Task: estimate the optPBE-vdW result for a neutral Ba vacancy (14-fold site) in Ba3In3Ga2 (space group P63/mmc) (32-atom cell).
Answer: average DOS within approximately ±0.4 eV of the Fermi level 0.568 states/eV per atom